{"formula": "CaLaNi", "sg": "Cmcm, No. 63", "xc": "r2SCAN", "real dielectric function ε_1(633 nm)": -7.1, "imaginary dielectric function ε_2(633 nm)": 14}
{"formula": "SrPd4Sn2", "sg": "I4/mcm", "xc": "r2SCAN", "real dielectric function ε_1(633 nm)": -5.6, "imaginary dielectric function ε_2(633 nm)": 11}
{"formula": "PuAuBi₂", "sg": "P4/nmm, No. 129", "xc": "r2SCAN+rVV10", "real dielectric function ε_1(633 nm)": 0.12, "imaginary dielectric function ε_2(633 nm)": 25}
{"formula": "Ca2Pt7AlAs3", "sg": "I-4m2", "xc": "r2SCAN", "real dielectric function ε_1(633 nm)": -2.3, "imaginary dielectric function ε_2(633 nm)": 23}